DFT results

formula & symmetry & system & theory & remark & result \\
\hline
LaSe2 & P2_1/c & CB electrons & HSE06 with spin–orbit coupling & - & thermopower at 600 K for a doping level of 1e+18 cm⁻³ -442 μV/K; thermopower at 600 K for a doping level of 1e+19 cm⁻³ -263 μV/K; thermopower at 600 K for a doping level of 1e+20 cm⁻³ -103 μV/K \\
Ce(SO4)2·4H2O & Fddd & CB electrons & r2SCAN with spin–orbit coupling & The undoped crystal's own electrons and holes change the coefficient by 10 μV/K or more up to 10¹⁸ per cm³ at 600 K and up to 10²⁰ at 900 K, and the second set's often at heavier doping and lower temperature too. Those values, of which some even have their sign reversed, hang on the gap, and on giving electrons and holes the same relaxation time. r2SCAN usually makes a gap too narrow. HSE06 gives these bands a gap of 2.56 eV; The electrons are so heavy that they may hop rather than move in bands, which the calculation assumes & thermopower at 600 K for a doping level of 1e+18 cm⁻³ -878 μV/K; thermopower at 600 K for a doping level of 1e+19 cm⁻³ -699 μV/K; thermopower at 600 K for a doping level of 1e+20 cm⁻³ -501 μV/K; thermopower at 600 K for a doping level of 1e+21 cm⁻³ -302 μV/K \\